Computed values

formula, space group, method, volume [Å³ per atom]
hexagonal Be4 Mo1 Pa1, "P-6m2, no. 187", rev-vdW-DF2, 13